Computed values

With TASK, we obtain for N_O + F near the interface of amorphous HfO2 on amorphous In2O3 (5.5 Å into the amorphous In2O3 from interface 1) (remark: one site in one model; the glass itself may hold the carrier; includes a wider rearrangement of the stack; an unsure charge correction; its depth differs with its charge; the same calculation in HSE06 missed its lab check) a transition level above valence band of amorphous In2O3 (+6/+4) of 0.97 eV.